Calculated properties

crystal & case & functional & remark & stretched C-O bond length in the TS geometry (bond breaking) [Å] & magnitude of the imaginary frequency at the transition state in the rigid-slab approximation [cm⁻¹] & net Bader charge of the adsorbate at the transition state [e] & ZPVE correction to the forward barrier height [eV] \\
\hline
decomposition of chemisorbed or physisorbed HCO to surface-bound CH and O on Hf/N-terminated HfN(100) & - & rev-vdW-DF2 & - & 1.98 & 400 & -1.00 & -0.02 \\
the reaction CO* → C* + O* on Ni/Si-terminated NiSi(111) precovered with 8.6 CO per nm² & 1.16 nm² cell & rev-vdW-DF2 & the barrier may be far too high, as the path may not begin at the reactant's lowest pose; the surface itself rearranges; the layer rearranges into a higher form than its reference, and a lower one may exist & 2.18 & 264 & -2.80 & -0.06 \\